DFT results

Calculations on Rb₂SrU₂O₇ (I4/mmm, No. 139) with r²SCAN+U shifted to the HSE06 gap yield a photon energy at which the direct absorption coefficient reaches 1 μm⁻¹ of 5.17 eV, a calculated absorption threshold measured from the band-gap energy of 1.40 eV, a photon energy at which the direct absorption coefficient reaches 10 μm⁻¹ of 5.51 eV, an optical absorption coefficient for vertical transitions at a wavelength of 589 nm of 0.00 per μm and a photovoltaic efficiency limit of a 0.5 μm film from direct optical transitions of 0.1 %.
With r²SCAN+rVV10, we obtain for SnSeS (C2/m) a Bader partial charge averaged over Sn sites of 1.54 e, a Bader partial charge averaged over Se sites of -0.68 e and a Bader partial charge averaged over S sites of -0.86 e.